First-principles data

Within GGA-PBEsol, a (101̄0)-oriented surface of FeGe₂In₃Sc₃ (space group P6̄2m, #189) (d_slab = 12.2 Å) is found to have a calculated VBM–CBM gap of 0.00 eV.
InGaAs2 (space group Cmmm) was studied in evGW0@r2SCAN, where its calculated VBM–CBM gap equals 0.73 eV. In experiments on Ga0.5In0.5As (alloy, F-43m), the band gap is 0.72 eV (polycrystal, 300 K, direct, n = 5e16 to 2.5e18 cm-3, photoconductivity).
The Ag_{Ga} defect in MAX-phase CGaV₂ (1-in-8 replacement) was studied in GGA-PBEsol, where its substitution energy equals 1.24 eV.
Within rVV10, a freestanding sheet of GeInTe₃ (space group R3̄, #148) (1 layer thick) is found to have an electron band mass of 0.10 m_0.
Within r2SCAN meta-GGA, a (101̄1)-oriented surface of Co₄Rh (space group R3̄m, #166) (d_slab = 6.6 Å) is found to have a density of electronic states g(E) within roughly 0.2 eV on either side of the Fermi level of 0.882 states/eV per atom, a spin polarization near the Fermi level of -57.88 % and a maximum spin magnetic moment on a single atom of 2.171 μB.
Within DFT-LDA, Rb₂S₄ScY (space group P3̄m1, #164) (remark: doubtful: it includes the strain energy of another functional's geometry) is found to have a formation energy of -1.94 eV per atom.
Within DFT-LDA, a neutral In vacancy in Cu2InAlO4 (space group C2/m) (32-atom cell, from the pure elements) (remark: doubtful: it includes the strain energy of another functional's geometry) is found to have a formation enthalpy of 5.46 eV.
Within MACE-MPA-0+D3(BJ) (machine-learned potential), ordered Mg₀.₅Zn₀.₅S₀.₂₅Se₀.₂₅Te₀.₅ (space group P4̄, #81) is found to have a formation energy of -0.81 eV per atom.
The neutral v_{In} defect (site 3 of 5) in GaIn₅P₄Sb₂ (space group P3m1, #156) (36-atom host supercell, chemical potentials taken from the elemental phases) was studied in DFT-LDA (remark: doubtful: it includes the strain energy of another functional's geometry), where its formation enthalpy equals 1.63 eV.
Within HSE06 hybrid DFT, the Ge_{Ga} defect in ordered In₀.₇₅Ga₀.₂₅As (space group P3m1, #156) (1-in-4 replacement) (remark: doubtful) is found to have a net spin magnetization integrated over the cell of 0.000 μB and a maximum spin magnetic moment on a single atom of 0.000 μB.
Na substituting for Ca in Cs2Ca2PAs (space group P4mm) (1 in 8) was studied in HSE06 hybrid DFT, where its calculated largest energy gap near the Fermi level equals 1.766 eV, its calculated energy of the lowest unoccupied state relative to the highest occupied state equals 0.094 eV, its net spin magnetization integrated over the cell equals 1 μB and its maximum spin magnetic moment on a single atom equals 0.172 μB.
The In_{Sn} defect (site 1 of 3) in Ca₂IrPd₃Sn₄ (space group P4̄m2, #115) (1-in-16 replacement) was studied in HSE06 hybrid DFT, where its substitution energy equals -0.06 eV.
P substituting for Se (site 2 of 2) in Ti3S4Se2 (space group P3m1) (1 in 8) was studied in r2SCAN+SOC (remark: doubtful: it includes the strain energy of another functional's geometry), where its substitution energy equals 1.87 eV.
The Se_{Br} defect in Br₂I₂Nb (space group Immm, #71) (1-in-12 replacement) was studied in DFT-LDA, where its net spin magnetization integrated over the cell equals 1 μB and its maximum spin magnetic moment on a single atom equals 0.410 μB.
Within GGA-PBEsol, Al₂PdPtZr₂ (space group P6̄m2, #187) is found to have a density of electronic states g(E) within roughly 0.4 eV on either side of the Fermi level of 0.592 states/eV per atom.
A (1 1 0)-oriented surface of O₄PbZr (space group I4₁md, #109) (d_slab = 9.8 Å) was studied in HSE06 hybrid DFT, where its mean NN distance equals 2.045 angstrom, its film thickness (nucleus to nucleus) equals 9.432 angstrom and its shortest interatomic contact equals 1.976 angstrom.
Within SCAN+rVV10, a (1 0 0)-oriented surface of Cu₂InSc₂ (space group P4/mbm, #127) (d_slab = 14.3 Å) (remark: doubtful: it includes the strain energy of another functional's geometry) is found to have a γ_surf of 1.76 J/m².
Within GGA-PBEsol, the (11-20) surface of Ge2HfTiO6 (space group R3m) (8.4 Å film) is found to have an electron affinity (EA) of 2.78 eV.
A (1 1 0)-oriented surface of In₂N₄ScY (space group P4mm, #99) (d_slab = 11.7 Å) was studied in HSE12s, where its calculated VBM–CBM gap equals 1.74 eV.
The neutral v_{Ga} defect (8-fold site) in Ga₅Mg₂ (space group I4/mmm, #139) (supercell of 28 atoms) was studied in DFT-LDA, where its density of electronic states g(E) within roughly 0.4 eV on either side of the Fermi level equals 0.318 states/eV per atom.
Within r2SCAN+SOC, a (0 1 0)-oriented surface of In₃MgSn₂ (space group Cmmm, #65) (d_slab = 21.4 Å) is found to have a work function of 4.18 eV.
Sb substituting for Se (site 5 of 6) in TaW3S2Se6 (space group Pm) (1 in 12) was studied in r2SCAN+D3(BJ), where its unit cell dimension a equals 5.753 angstrom, its b-axis lattice constant equals 3.322 angstrom, its c-axis length equals 12.80 angstrom, its ⟨dNN⟩ (dopant site, 3-fold coordination) equals 2.747 angstrom and its lattice volume change on a per-atom basis equals 1.163 %.
Within GGA-PBEsol, As₆B₃GaIn₆P₄ (space group C2, #5) (remark: doubtful: it relaxed to a cell whose proportions differ from the given one's by over 8%) is found to have a formation energy of 0.04 eV per atom.
Ge₄PdPt₃Y₂ (space group C222, #21) was studied in GGA-PBEsol, where its density of electronic states g(E) within roughly 0.4 eV on either side of the Fermi level equals 0.484 states/eV per atom.